DFT results

crystal	symmetry	theory	electronic permittivity	ionic permittivity	refractive index	birefringence	reflectance below the gap	electronic polarisability [Å³ per formula unit]
orthorhombic Cu2ZnSiTe2Se2	Fmm2	r²SCAN	9.94	2.37	3.15	0.117	0.269	34.0